Simulation summary

Formula & Space group & Functional & Result \\
\hline
SrIrCu$_{2}$ & R3m, no. 160 & r2SCAN & plasma frequency ω$_{p}$ 4.15 eV; root-mean-square Fermi velocity 5.64 ×10⁵ m/s; ρλ 16.9 ×10⁻¹⁶ Ω m²; minimum plasma frequency 2.66 eV; maximum plasma energy ħω_p 4.73 eV; resistivity scaling figure of merit ρλ for the best axis 12.7 ×10⁻¹⁶ Ω m² \\
UCr₂Cs₂Se₆ & C2/m & HSE06 & theoretical minimum direct energy gap 1.93 eV \\
Sc$_{2}$Ta$_{4}$Sn$_{3}$C$_{3}$ & C2/c, no. 15 & r2SCAN & ΔH$_{f}$ -0.59 eV atom⁻¹ \\
LaNiRu & Imma, no. 74 & r2SCAN & interband part of Im ε(ω) at a photon energy of 0.5 eV 79; interband part of Im ε(ω) at a photon energy of 0.75 eV 56; interband part of Im ε(ω) at a photon energy of 1 eV 48; interband part of Im ε(ω) at a photon energy of 1.25 eV 40; interband part of Im ε(ω) at a photon energy of 1.5 eV 35; interband part of Im ε(ω) at a photon energy of 2 eV 27 \\